At the r²SCAN level, the (310) surface plane of La₂Ti₃O₉ [Pmmm, no. 47] shows a surface energy σ of 1.2 J/m^2.
According to r²SCAN, the (110) surface of Y2Ge5 [Pmmn] has an electron work function of 3.8 eV.
At the r²SCAN level, Hf₈Zr₂NiSb₅ [I422, no. 97] shows a net spin moment of 0.0 μB per atom.
At the r²SCAN+rVV10 level, K₂DyCl₅ [Pnma, no. 62] shows a mass per unit volume of 3.36 g/cc and a decomposition energy (negative if stable) of -31 meV atom⁻¹.
According to r²SCAN, P as a dilute alloying solute in MnP-type PdGe has an E_sol(P) of 0.17 eV, a solution enthalpy ΔH_sol of P at the solid solubility limit of 0.55 eV and a P solute misfit volume ΔV of -1.8 Å^3.
According to r²SCAN+rVV10, CsNbN₂ [Fd3̄m, no. 227] has a formation enthalpy of -1.0 eV per atom.
According to G0W0 from r²SCAN, before the exciton, Ba₅Nb₂O₁₀ [Cmc2₁, no. 36] has a calculated E_g (G0W0, no excitonic correction) of 4.66 eV.
At the r²SCAN level, BaLaAuS₃ [Cmcm, no. 63] shows a bulk modulus K of 51 GPa.
At the r²SCAN+rVV10 level, Rb₂Al₂Sb₃ [Pbca, no. 61] shows a shear modulus μ of 7 GPa and an E of 20 GPa.
At the r²SCAN level, Ag₈Cu₈Hg₈Ge₇VS₃₂ [I4̄, no. 82] (remark: the magnetic order is undecided) shows a net spin moment of 0.0 μB per atom.
According to the study of a defect (r²SCAN, against HSE06's band edges), interstitial Cu in Zn2GaO2N [Cmc21] has a mid-gap defect formation energy in the most favourable chemical-potential limit of 2.83 eV and an interstitial formation energy at mid-gap (elemental reference) of 2.45 eV.
According to r²SCAN, Cu2SiTeSe2 [Imm2] has a bulk modulus K of 67 GPa.
At the r²SCAN+rVV10 level, the (112) surface plane of La₃Pt₄In₇ [C2/m, no. 12] shows a surface energy σ of 1.1 J/m^2.
At the r²SCAN+rVV10 level, K2Tc3S6 [C2/c] shows a formation enthalpy of -1.0 eV per atom.
At the HSE06 level, B2C18O4F12 [C2/c] shows a calculated direct band gap of 3.78 eV.
According to r²SCAN+U, Ti₂VO₅ [C2/c, no. 15] has a formation enthalpy of -3.0 eV per atom.